r2SCAN+rVV10//rev-vdW-DF2 run on the reaction CH2C(O)CCHC* → CHC(O)CCHC* + H* on Ir(100) (remark: the same calculation in rev-vdW-DF2 missed its lab check) finished: transition-state energy relative to the adsorbed reactant = 0.38 eV
RPBE//rev-vdW-DF2 run on surface step AlH3(N(CH3)3)* → N(CH3)3* + AlH3* on Al-precovered Mo(110) (14.3 Al per nm²), lateral cell area: 1.12 nm² finished: transition-state energy relative to the adsorbed reactant = 0.47 eV, transition-state energy relative to the gas-phase reactant = -0.36 eV
rev-vdW-DF2 run on the reaction Al(CH3)3* → Al(CH3)2* + CH3* on Rh(211) precovered with 1.7 hfac per nm², 1.78 nm² cell, hfac: hexafluoroacetylacetonate (remark: this method missed its lab check on clean surfaces' barriers; the layer rearranges into a higher form than its reference, and a lower one may exist; an adsorbed state may be short-lived; it may split as it lands; the layer has a lower arrangement that the search missed; the search may have missed a lower arrangement of the layer) finished: transition-state energy relative to the adsorbed reactant = 0.50 eV
rev-vdW-DF2 run on the reaction CH3CH2I* → C2H5* + I* on Ru(0001) precovered with 1.9 chd per nm², 1.59 nm² cell, chd: 1,3-cyclohexadiene (remark: this method missed its lab check on clean surfaces' barriers; further bonds break past the saddle) finished: transition-state energy relative to the adsorbed reactant = 0.16 eV, reverse Ea relative to isolated adsorbed products = 1.66 eV